First-principles data

r2SCAN meta-GGA run on Sr2NiRuIn4 (Amm2), 99Ru Mössbauer spectrum finished: Ru IS vs. Ru metal = -0.47 mm/s, signed quadrupole coupling constant (QCC) of Ru = -0.32 mm/s, EFG tensor eigenvalue Vzz for Ru = -4.16 ×10²¹ V/m², ηQ(Ru) = 0.64
r2SCAN meta-GGA run on MgNi2RhB (P4/mmm) finished: average Bader volume of Mg = 5.5 Å³, average Bader volume of Ni = 13.8 Å³, average Bader volume of Rh = 19.5 Å³, average Bader volume of B = 6.9 Å³
r2SCAN+rVV10 run on Sr3Mg2As4 (C2/m) finished: elastic constant C11 = 101 GPa, elastic constant C12 = 22.9 GPa, elastic constant C13 = 20.0 GPa, elastic constant C22 = 92.8 GPa, elastic constant C23 = 36.6 GPa, elastic constant C33 = 86.7 GPa
r2SCAN meta-GGA run on CuP (Cmcm) finished: interband part of Im ε(ω) at a photon energy of 3 eV = 8.7, interband part of Im ε(ω) at a photon energy of 5 eV = 13
r2SCAN meta-GGA run on Ti2C (Pbcn) finished: average Bader volume of Ti = 12.0 Å³, average Bader volume of C = 15.0 Å³
r2SCAN meta-GGA run on Hf4MnCo3 (Pmmm) finished: n(Hf 5d) per atom summed over filled states = 3.2, centroid of the occupied Hf 5d PDOS (EF = 0) = -2.38 eV, n(Mn 3d) per atom summed over filled states = 6.0, centroid of the occupied Mn 3d PDOS (EF = 0) = -1.11 eV, n(Co 3d) per atom summed over filled states = 7.8, centroid of the occupied Co 3d PDOS (EF = 0) = -2.32 eV
r2SCAN+U+rVV10 run on RbAgFeCl5 (C2/c) finished: formation enthalpy = -1.25 eV atom⁻¹
r2SCAN+U run on MgMn5Cr(PO4)6 (P1) finished: average Bader volume of Mg = 5.1 Å³, average Bader volume of Mn = 9.6 Å³, average Bader volume of Cr = 7.6 Å³, average Bader volume of P = 2.8 Å³, average Bader volume of O = 15.2 Å³